| Formula | Space group | Case | Theory | Remark | 50% accumulation frequency of the lattice thermal conductivity [THz] | Phonon mean free path Λ corresponding to a normalized cumulative thermal conductivity of 50% [nm] |
|---|---|---|---|---|---|---|
| 4H-SiC | P63mc | P on C's site, 4H polytype, quasi-cubic (k) C site, charge +1, no free-carrier scattering, 1e20 defects/cm³, 300 K, relaxation-time approximation | PBEsol (partly with r2SCAN force constants) + T-matrix and Boltzmann transport | the same calculation in r2SCAN missed its lab check on dopants that give free carriers; the defect's scattering is probably a little low | 3.7 | 1100 |
| cubic GaAs | - | hydrogen substitutional on arsenic (H_As), q = 0, H displaced into an interstitial–vacancy-like geometry, n_def = 1 × 10²⁰ cm⁻³, T = 300 K, BTE-RTA | r2SCAN + T-matrix and Boltzmann transport | this method missed its lab check; rough, as an atom is too loosely held to be harmonic | 1.9 | 29 |